DFT results

SrPt2Ga (R-3m)
functional: r²SCAN
average volume of strontium atoms by Bader partitioning: 17.2 Å³
average volume of platinum atoms by Bader partitioning: 22.9 Å³
average volume of gallium atoms by Bader partitioning: 13.6 Å³

FePd<sub>6</sub>Au<sub>2</sub> (C2/m)
functional: r²SCAN
principal EFG component V<sub>zz</sub> at the Fe site: -1.91 ×10²¹ V/m²
iron electric field gradient (EFG) asymmetry parameter: 0.58

Ac2MgSnO6 (P21/c)
functional: r²SCAN
energy separation ΔE to the next valence band: 0.03 eV

Zr<sub>6</sub>CoRh<sub>2</sub> (Amm2)
functional: r²SCAN
4d orbital population per Zr atom (occupied states): 3.1
centre of gravity of the occupied Zr 4d states with respect to the Fermi energy: -2.02 eV
3d orbital population per Co atom (occupied states): 7.9
centre of gravity of the occupied Co 3d states with respect to the Fermi energy: -2.30 eV
4d orbital population per Rh atom (occupied states): 8.3
centre of gravity of the occupied Rh 4d states with respect to the Fermi energy: -3.05 eV